## TbZn2 (space group Imma, no. 74)
DFT-r2SCAN results
single-crystal elastic constant C44: 39.1 GPa
single-crystal elastic constant C55: 55.2 GPa
single-crystal elastic constant C66: 38.9 GPa